First-principles data

Task: estimate the HSE06-D3(BJ)//r2SCAN+rVV10 with a ωB97M-V cluster correction result for the etch step (*O)2SiF2 + CF4(g) → (*O)SiF3 + *OCF3 (CF4 breaking the Si-O back bond; once the site has reacted with 1 HF) on a-SiO2 with 4.1 surface OH sites per nm² (cleavage of the 1.61 Å bond of the Si initially coordinated by F at 1.57 and 1.58 Å and O at 1.60 and 1.61 Å, cell area 1.45 nm²) (remark: not checked against measurements; one patch of a glass that a learned potential made; one site of one small amorphous model; the surface is metastable, as it has a lower form).
Answer: energy change on adsorption of the intact reactant (negative if bound) -0.21 eV and E(product) − E(separated reactants) -0.31 eV

Q: What does rev-vdW-DF2//r2SCAN+rVV10 give for the etch step CH3F(g) → CH3 (on 1 O) + F (on 1 Zr) (CH3F breaking its C-F bond) on bare m-ZrO2(-111) surface (1.33 nm^2 surface supercell) (remark: not checked against measurements)?
A: The energy of adsorption before the reaction step (negative if bound) is -0.60 eV and the E(product) − E(separated reactants) is -1.76 eV.